DFT results

formula	space group	system	method	result	observed
half-Heusler ZrPdSn	-	neutral Sn vacancy, cell size N_atoms = 24	LAK	calculated widest gap near the Fermi level 0.236 eV; calculated gap between filled and empty levels 0.000 eV	-
tetragonal InAlSb2	P-4m2	-	PBEsol	elastic constant C44 31.47 GPa; Poisson's ratio (Hill average) 0.284; longitudinal speed of sound in a polycrystal 4.012 km/s; transverse speed of sound in a polycrystal 2.205 km/s; elastic Debye temperature 230.9 K	-
Al2TeSe	P-6m2	-	r2SCAN+D4	volume 28.3 Å³ per atom	-
monoclinic SnSi5	Cm	C dopant on a Sn site, 1-in-5 replacement	HSE06@PBE	calculated widest gap near the Fermi level 0.911 eV; calculated gap between filled and empty levels 0.911 eV	-
monoclinic TaWTe4	Cm	two-dimensional (2D) nanosheet, number of layers: 2	PBEsol	calculated band gap 0.00 eV	-
orthorhombic PtPdSi2	Pmn21	-	PET-MAD-S 1.6 (machine-learned potential)	formation energy -0.62 eV per atom	-
monoclinic Ga2O3	-	-	r²SCAN	lattice constant a 12.28 Å; lattice constant b 3.048 Å; lattice constant c 5.827 Å; density 5.877 g/cm³; mean distance to the nearest neighbour 1.868 Å; β of the conventional cell 103.8 °	a = 4.982, c = 13.433 Å (298 K, on the paper's own axes), density = 5.88 g/cm³ (beta)
SnGeSiN4	P21/m	neutral Ge vacancy, 28-atom cell	r²SCAN	net spin moment of the cell 4 μB; largest spin moment on one atom 0.701 μB	-